DFT results

PET-MAD-S 1.6 (machine-learned potential) predicts that FrNa2AsS4 in I-42m, No. 121 (remark: without LO-TO splitting) has a highest optical phonon frequency at Γ of 391 cm⁻¹.
r2SCAN+SOC predicts that the (11-20) surface of Zr6AlO in R-3, No. 148 (4.2 Å slab) (remark: doubtful: it includes the strain energy of another functional's geometry) has a surface energy σ of 2.0 J/m^2.
r2SCAN gives Ca4MnCoTa2O12 in P-1, No. 2 a magnetic moment per atom of 0.3 μB/atom.
PBEsol gives the (001) surface of Ti2Fe3Pt4 in C2/m, No. 12 (15.3 Å slab) a surface energy σ of 2.6 J/m^2.
HISS predicts that the (001) surface of NbPt2Pd6 in C2/m, No. 12 (5.9 Å slab) has a DOS near EF (about ±0.2 eV) of 0.544 states/eV per atom.
LDA gives the (010) surface of Ga3Al2NP4 in Cm, No. 8 (7.5 Å slab) an electron affinity of 4.3 eV.
r2SCAN+rVV10 gives an Ir atom occupying a Hf lattice site (IrHf) in 1T-HfTe2 in P-3m1, No. 164 (substituted fraction x = 1/9) a DOS near EF (about ±0.4 eV) of 0.214 states/eV per atom.
r2SCAN gives Mo4AlSi3Ge4 in Imm2, No. 44 an atomic volume of 14 Å^3/atom.
r2SCAN predicts that the (10-10) surface of YTaN2 in R-3m, No. 166 (5.6 Å slab) has an average nearest-neighbor distance ⟨dNN⟩ of 2.058 angstrom, a film thickness t from the outermost nuclear positions of 4.537 angstrom and a closest atom–atom distance of 1.871 angstrom.
r2SCAN predicts that Cd4Al3GaAs4S4 in R3m has a calculated Eg of 1.6 eV.
HSE12s gives S substituting for Se (next to 3 In and 1 Mg) in MgMnIn4Se8 in R3m (1 in 16) (remark: not the ground state) a net spin magnetization integrated over the cell of 10 Bohr magnetons and a maximum spin magnetic moment on a single atom of 4.650 Bohr magnetons.
HSE06 gives the (010) surface of Pb2HgS2I2 in C2/m (6.6 Å film) a calculated Eg of 2.6 eV.